Simulation summary

DFT (PBEsol) run on Zn7Al [Fm-3m], Ge substituting for Al, 1 in 4 finished: substitution energy = 0.37 eV
WC run on Ti4AuZn [P4/mmm], zirconium-for-titanium substitution (next to 8 Ti and 4 Zn), 1 out of 16 (remark: doubtful: it includes the strain energy of another functional's geometry) finished: substitution energy = 0.10 eV
DFT (PBEsol) run on Ge6Si5C [Pmm2], In substituting for Si (site 2 of 5), 1 in 20 finished: substitution energy = 0.10 eV
r2SCAN+SOC run on Ir5InAl4 [P4/mmm], Cd substituting for In, 1 in 4 (remark: doubtful: it includes the strain energy of another functional's geometry) finished: substitution energy = 0.19 eV
r2SCAN meta-GGA run on Ru2Al3 [I4/mmm], indium-for-ruthenium substitution, 1 out of 10 finished: substitution energy = 2.76 eV
r2SCAN meta-GGA run on Ba2Ag2SeTeF2 [P4mm], sulfur-for-selenium substitution, 1 out of 4 finished: substitution energy = 0.06 eV
SevenNet-l3i5 (machine-learned potential) run on ZnSnSb2 [I-42d], Na substituting for Zn, 1 in 8 finished: substitution energy = 0.14 eV
r2SCAN+D4 run on Ca4NAsTe [Cmcm], phosphorus-for-arsenic substitution, 1 out of 4 finished: substitution energy = 0.30 eV
PET-OMat-S (machine-learned potential) run on FeRh4Si2 [R-3m], Ni substituting for Fe, 1 in 4 finished: substitution energy = 0.05 eV
r2SCAN+rVV10 run on TiTa6W [Pm-3], manganese-for-titanium substitution, 1 out of 4 finished: substitution energy = -0.15 eV
r2SCAN meta-GGA run on Mn3AuN [Pm-3m], arsenic-for-nitrogen substitution, 1 out of 8 (remark: not the ground state) finished: substitution energy = 4.66 eV
r2SCAN+SOC run on La2PtCu3Al4 [P-4m2], Si substituting for Al (site 2 of 3), 1 in 16 finished: substitution energy = -0.21 eV
DFT (PBEsol) run on Ca3ZnAl3Sn2 [P31m], indium-for-tin substitution, 1 out of 12 finished: substitution energy = 0.55 eV
AM05 run on Sc8BiSb5 [I-4], arsenic-for-antimony substitution (site 1 of 2), 1 out of 10 (remark: doubtful: it includes the strain energy of another functional's geometry) finished: substitution energy = -0.58 eV
r2SCAN+D3(BJ) run on CaZr2TeO8 [Cmmm], chlorine-for-oxygen substitution (next to 1 Ca, 1 Te and 1 Zr), 1 out of 16 finished: substitution energy = 2.86 eV
rVV10 run on Pt5Se6Te4 [P-1], arsenic-for-selenium substitution (site 2 of 3), 1 out of 12 finished: substitution energy = 0.13 eV